r2SCAN run on Nb2RuIr (space group P4/mmm) finished: worst-axis ρ_0λ = 5.76 ×10⁻¹⁶ Ω m²
r2SCAN shifted to the HSE06 gap run on BaCrIO6 (space group P312, No. 149) finished: n_⊥c (λ = 589 nm) = 1.93, c-axis refractive index at 589 nm = 1.82